CsHSe (space group P21/m) by vdW-DF2 → volume 35.8 Å³/atom
Co₂CrGaO₆ (space group R3) by PET-OMat-S (machine-learned potential) → volume 9.4 Å³/atom
Ge4Si7C (space group P3m1) by GFN1-xTB (tight binding) → volume 20.9 Å³/atom
Ba₃Pd₂Cd₂ (space group Immm) by DFT-PBEsol → volume 30.7 Å³/atom
PbZnSSe (space group R3m) by rev-vdW-DF2 → volume 27.7 Å³/atom
LiCu₂AgZrSe₄ (space group P4̄2m) by DFT-HSE06 → volume 23.6 Å³/atom
CaScAl₆ (space group P4/mmm) by DFT-PBEsol → volume 18.0 Å³/atom
Ta₂SiC (space group P6₃/mmc) by DFT-PBEsol → volume 13.6 Å³/atom
TaNb2Cr4Mo (space group Pmmm) by DFT-r2SCAN → volume 14.4 Å³/atom
LaZrNO₂ (space group Pmma) by DFT-r2SCAN → volume 14.4 Å³/atom
WMo₁₅ (space group Pm3̄m) by DFT-r2SCAN → volume 15.6 Å³/atom
Ag₂GaAsSe₄ (space group I4̄) by PET-OMat-S+D3(BJ) (machine-learned potential) → volume 26.1 Å³/atom